Simulation summary

At the HSE06 level, NbTeCl3 in P-1 shows a calculated band gap of 1.96 eV.